DFT results

Calculations on a vacant Si site near the SiO$_2$/4H-SiC interface, SiO$_2$ on both polar faces (1.3 Å into the 4H-SiC from interface 2, the C face, (000-1), of 4H-SiC against SiO2, at a site bonded to 4 C) with r2SCAN (remark: one site in one model; one charge is only metastable; the defect moves or rebonds away from this site; the same calculation in HSE06 missed its lab check) yield an E(-1/-2) − E$_V$ in terms of the 4H-SiC valence band edge of 3.14 eV.